Simulation summary

With r2SCAN, we obtain for Sc on W's site in WO3 [P21/c] (remark: this charge state isn't settled) a shortest Sc–O separation, defect charge +2 of 1.92 Å, a Sc dopant offset from the lattice site at q = +2 of 0.75 Å, a shortest Sc–O separation, defect charge +1 of 1.96 Å, a Sc dopant offset from the lattice site at q = +1 of 0.55 Å, a shortest Sc–O separation, defect charge 0 of 1.97 Å and a Sc dopant offset from the lattice site at q = 0 of 0.42 Å.